DFT results

* SrNi3Si2 in P63/mmc, neutral Sr vacancy, 36-atom cell: r2SCAN+rVV10 density of states within about 0.4 eV of the Fermi level 0.469 states/eV per atom
* CuInGa4O8 in F-43m, neutral Ga vacancy, 28 atoms per supercell: mBEEF density of states within about 0.4 eV of the Fermi level 0.142 states/eV per atom, spin polarisation near the Fermi level -82.90 %, net spin moment of the cell 3 μB, largest spin moment on one atom 0.803 μB
* NbSn3S8 in P2/m: HSE06+D3(BJ) density of states within about 0.4 eV of the Fermi level 0.133 states/eV per atom
* BaGa4 in I4/mmm: HSEsol (remark: doubtful) density of states within about 0.4 eV of the Fermi level 0.203 states/eV per atom
* V4SO7 in Cm, far pair: r2SCAN meta-GGA density of states within about 0.4 eV of the Fermi level 0.228 states/eV per atom, spin polarisation near the Fermi level 93.84 %, net spin moment of the cell 8 μB, largest spin moment on one atom 1.228 μB
* Al2B2Sb3As in Cm: r2SCAN+rVV10 density of states within about 0.4 eV of the Fermi level 0.090 states/eV per atom
* BaMg2Si2 in I4/mmm, K substitutional on Ba, on 1 of 5 sublattice sites: DFT (PBEsol) density of states within about 0.4 eV of the Fermi level 0.283 states/eV per atom
* ordered Zr0.875Ti0.125N in P4/mmm, neutral H at an interstitial site, 32 atoms per supercell: HISS density of states within about 0.4 eV of the Fermi level 0.270 states/eV per atom
* ZrAgZn2 in Cmcm: r2SCAN+rVV10+SOC density of states within about 0.4 eV of the Fermi level 0.474 states/eV per atom
* Zr4ZnN3 in P6_3/mmc, neutral Zn vacancy, 48 atoms per supercell: DFT (PBEsol) density of states within about 0.4 eV of the Fermi level 0.459 states/eV per atom
* LaIrAl in Pnma, neutral Al-on-La antisite, 24 atoms per supercell: r2SCAN meta-GGA density of states within about 0.4 eV of the Fermi level 0.534 states/eV per atom
* Ni2AgAl3 in P3m1, neutral Ni vacancy (6-fold site), 24 atoms per supercell: r2SCAN meta-GGA density of states within about 0.4 eV of the Fermi level 0.474 states/eV per atom
* Ti2Bi in I4/mmm, Pb substitutional on Bi, on 1 of 10 sublattice sites: r2SCAN+SOC density of states within about 0.4 eV of the Fermi level 1.138 states/eV per atom
* Sc2NbPt9 in P4/mmm, Lu substitutional on Sc, on 1 of 4 sublattice sites: r2SCAN meta-GGA density of states within about 0.4 eV of the Fermi level 0.384 states/eV per atom
* CeNi4B in P6/mmm, neutral Ni vacancy (6-fold site), 36 atoms per supercell: HSE06 hybrid DFT density of states within about 0.4 eV of the Fermi level 0.563 states/eV per atom
* Sr3Bi2O in Cmcm: HISS density of states within about 0.4 eV of the Fermi level 0.136 states/eV per atom
* La2Pt3HfGe4 in C222: r2SCAN+SOC density of states within about 0.4 eV of the Fermi level 0.355 states/eV per atom
* Zr4N3 in P-1, Ti substituting for Zr (5-fold site), 1 in 16: r2SCAN+SOC density of states within about 0.4 eV of the Fermi level 0.372 states/eV per atom
* Co2PtNi3 in C2/m, neutral Co vacancy (next to 6 Co and 6 Ni), 36 atoms per supercell: optPBE-vdW density of states within about 0.4 eV of the Fermi level 1.259 states/eV per atom, spin polarisation near the Fermi level -60.01 %, net spin moment of the cell 32.3 μB, largest spin moment on one atom 1.822 μB
* CrMnFeGa in F-43m, Cd substitutional on Mn, on 1 of 8 sublattice sites: DFT (PBEsol) density of states within about 0.4 eV of the Fermi level 1.010 states/eV per atom, spin polarisation near the Fermi level 13.90 %, net spin moment of the cell 0.830 μB, largest spin moment on one atom 0.314 μB
* Ta3Nb2VC6 in C2/m: DFT (PBEsol) density of states within about 0.4 eV of the Fermi level 0.401 states/eV per atom, shear modulus (Hill average) 220.0 GPa, Young's modulus (Hill average) 539.4 GPa, Poisson's ratio (Hill average) 0.226, longitudinal speed of sound in a polycrystal 7.495 km/s, transverse speed of sound in a polycrystal 4.460 km/s
* Hf3C2Si in P6_3/mmc, Ge substitutional on Si, 25% Ge-doped: HSE06 hybrid DFT density of states within about 0.4 eV of the Fermi level 0.226 states/eV per atom
* Li3Ti4O8 in C2/m: r2SCAN meta-GGA density of states within about 0.4 eV of the Fermi level 0.244 states/eV per atom
* hexagonal ZrO in P-62m, Pt substituting for Zr (3-fold site), 11.1% Pt: HSE06 hybrid DFT density of states within about 0.4 eV of the Fermi level 0.110 states/eV per atom